Calculated properties

Within r2SCAN, the (O$_{i}$–C$_{i}$) defect complex in Si (charge 0, Cs symmetry, local vibrational mode: the 3rd highest of 5) is found to have an isotopic shift in harmonic frequency when the defect's ¹⁶O is replaced by ¹⁸O of -35.0 cm⁻¹.
Within r2SCAN, the (Sc$_{Hf}$–C$_{O}$) defect complex in m-HfO$_2$ (charge +3, at a 3-fold site of O, C1 symmetry, local vibrational mode: the 2nd highest of 3, an asymmetric O-C-O stretch) (remark: its lab check passed, but had no case like this) is found to have a ¹²C→¹³C isotope shift of the harmonic frequency for the defect's C atom of -24.0 cm⁻¹ and a ¹⁶O → ¹⁸O isotope shift of the harmonic frequency for an O atom 1.35 Å from the defect C atom of -17.1 cm⁻¹.